r2SCAN predicts that substitutional F at the O site in a-InGaZnO with In:Ga:Zn = 1:4:1 (charge +1, as a fluoride ion, with F bonded to Ga at 2.04 Å, Ga at 2.06 Å, Zn at 2.38 Å) (remark: a learned potential made the glass) has a highest harmonic frequency from a partial Hessian of the defect atoms only of 374 cm⁻¹ and a net Bader charge of that fluorine atom of -0.81 e.

r2SCAN predicts that Br_i in zincblende Si0.5Ge0.5 (ordered phase of the alloy, lowest-energy point on the hopping path) (remark: a rival form or path lies close; not checked against measurements) has a lowest eigenvalue of the elastic dipole tensor in charge state +1, with the Fermi level at the VBM (positive for lattice expansion) of 6.1 eV, an intermediate principal double-force moment of the defect (elastic dipole, positive = expansive), charge +1, Fermi level at the top of the valence band of 8.4 eV and a highest elastic dipole principal value for the defect with charge +1, Fermi level at the top of the valence band (expansion positive) of 31.0 eV.

PBEsol predicts that monoclinic (P21/c) HfO2 with Ga on 12.5% of the cation sites and Nb on 12.5% of the cation sites (stress-free, one quasi-random Hf24Ga4Nb4O64 cell) (remark: not checked against measurements) has an energy referenced to the polar Pca21 structure of -59.2 meV per formula unit.

r2SCAN gives an O atom (bonded to 1 In and 2 Ga; to 1 In, 2 Ga and 1 Zn without the defect; 3.03 Å from the defect) at an O vacancy (charge 0; the missing O was bonded to 2 In and 1 Ga; nearest metals Ga at 1.6 Å, In at 1.7 Å, In at 2.5 Å, In at 3.5 Å and In at 3.5 Å) in amorphous phase of InGaZnO4 (270 K/ps quench) (remark: not checked against measurements; a learned potential made the glass; with the core hole its sign may differ) an initial-state O 1s core-level binding energy shift relative to the O average in the defect-free film of -0.04 eV and an initial-state contribution to the O 1s binding energy shift, referenced to the same atom with no defect present of -0.18 eV.